| crystal | space group | case | functional | remark | result |
|---|---|---|---|---|---|
| gas-phase reaction CH3C(O)OH + cyclo[OSiH2OSiH2OSiH2OSiH2] → CH3C(O)OSiH2OSiH2OSiH2OSiH2OH | - | second reactant: a molecular model of a siloxane ring of four Si; surface modeled: silica | ωB97X-D3(BJ) | - | S(TS) − S(separated reactants) at 298 K and 1 bar on the singlet spin surface -192.1 J/(mol K); vibrational zero-point component of Δ‡H on the singlet PES referenced to the separated reactants 2.9 kJ mol⁻¹ |
| R3m phase of InGaZnO4 with tantalum impurities occupying 6.25% of the indium lattice sites (7.7×10²⁰ per cm³) | - | Ga and Zn ordered into separate layers, periodic impurities in the neutral charge state, lattice vectors from r2SCAN before doping, SOC off | LAK on r²SCAN geometries | not checked against measurements | root-mean-square matrix element for electron scattering by dopants, multiplied by the cell volume, at wavevector transfer 0.60 Å⁻¹ and 1.09 eV from the band edge 25 eV Å³ |
| the gas-phase dissociative electron attachment e⁻ + FeCl(CO)4 → Fe(CO)4 + Cl⁻ | - | - | r²SCAN-D4//ωB97X-D3(BJ) | not checked against measurements; a ground state's spin is unsure | reaction threshold energy from thermochemistry at 0 K -0.50 eV |
| F-terminated Si(100)-(2×1) (one F per dimer atom) | - | one impact of a neutral 25 eV Ar atom, incident along the normal, on a line that passes 1.28 Å from F 1.5 Å above the top and 1.26 Å from Si at the top, slab at 0 K, depths below the host's highest atom, negative above it | r²SCAN molecular dynamics | one trajectory, not a mean | slab kinetic energy at 33.6 fs 6.48 eV; slab kinetic energy at 41.8 fs 6.08 eV; slab kinetic energy at 80.9 fs 12.05 eV; slab kinetic energy at 140 fs 5.20 eV; slab kinetic energy at 161 fs 6.30 eV; slab kinetic energy at 203 fs 7.12 eV |
| gaseous InMe3(OMe2)⁺ | - | doublet, cation of: (dimethyl ether)trimethylindium | ωB97X-D3(BJ) | - | shortest central atom–ligand distance d(In–C) 2.104 Å; longest centre–ligand distance r_max(In–C) 2.614 Å; distance between the indium and oxygen atoms 2.270 Å; minimum C-In-C angle 96 °; widest angle at indium between two In–C bonds 155 °; minimum C-In-O angle 90 ° |
| alpha-quartz SiO2 | P3221 | Pd on Si's site | r²SCAN with HSE06 band edges | - | zero-phonon line energy E_ZPL for capture of an electron by the defect with charge 0 4.68 eV; relaxation energy E_rel (electron capture, initial charge 0) 0.96 eV; mean phonon energy Eph for capture of an electron by the 0 charge state 95 meV; classical activation energy for non-radiative electron capture by a centre of charge 0 3.58 eV; 300 K emission peak width (FWHM) for capture of a CBM electron by the 0 charge state 0.73 eV |
| wurtzite AlN co-doped with In (8.33% of cation sites) and La (8.33% of cation sites) | - | zero stress, one Al40In4La4N48 special quasirandom structure (SQS), single-domain | r²SCAN | not checked against measurements | piezoelectric modulus e33 1.41 C m⁻²; piezoelectric modulus e31 -0.56 C m⁻²; piezoelectric modulus e15 -0.45 C m⁻²; piezoelectric modulus e31,f of a laterally clamped film -1.01 C m⁻² |
| SiHF2(ads) → SiHF(ads) + F(ads) on the Ir(111) surface | - | - | r²SCAN+rVV10//rev-vdW-DF2 | not checked against measurements | reaction energy with each species adsorbed separately 1.02 eV |
| clean (100) surface of germanium with p(2×2) ordering of buckled dimers | - | N atom (in C2H6N; bonded to 2 C, and to Ge of the surface) of the adsorbed product of the step Hf(NMe2)4 → Hf(NMe2)3* + NMe2*, surface coverage 0.78 nm⁻² | r²SCAN ΔSCF on r²SCAN+rVV10 geometries | its lab check passed, but had no case like this; the product may have lower forms | BE(N 1s) relative to E_vac of the surface prior to adsorption (single-line experimental calibration) 402.57 eV |
| Ga vacancy near the interface of Al2O3 on GaN(0001) | - | 6.1 Å deep in GaN from interface 1, the Ga-polar (0001) face of GaN in contact with Al2O3, 4-fold N coordinated | HSE | one site in one model; this method missed its lab check | thermodynamic charge transition level ε(0/-1) referenced to the GaN valence band maximum 1.41 eV; distance below the GaN CBM of the Fermi level at which charge states 0 and -1 have equal formation energy 1.80 eV; ε(0/-1) − E_VBM, a-Al2O3 1.78 eV; trap depth below the conduction band of amorphous Al2O3, 0/-1 transition 3.66 eV; thermodynamic charge transition level ε(-1/-2) referenced to the GaN valence band maximum 1.82 eV; distance below the GaN CBM of the Fermi level at which charge states -1 and -2 have equal formation energy 1.39 eV |
| beta-Si3N4 | - | complex of aluminum replacing silicon and a nitrogen-site vacancy (AlSi–VN), charge +1, spin 1/2, on the N site with 3 Si at a mean 1.73 Å, about Cs symmetry, nucleus: Si with 4 N at 1.72 to 1.76 Å, 2.97 Å from the atom with the most spin, mean of 2 alike | DD-PBE0 on HSE06 geometries | this charge is never the stable one | spin density integrated over the atom's Voronoi cell 0.003 electrons |
| Rh | Fm-3m, cubic | freestanding 1.1 nm (111) film, 5 atomic layers thick, top surface covered by an ordered oxygen overlayer at 8 atoms nm⁻² | r²SCAN | magnetic here, unlike the bulk, perhaps spuriously; functionals differ widely on its moments | highest atom-resolved magnetic moment 0.30 Bohr magnetons; lowest site magnetic moment (largest moment taken as positive) -0.08 Bohr magnetons; net total of the atom-resolved magnetic moments (11-atom cell) 0.50 Bohr magnetons |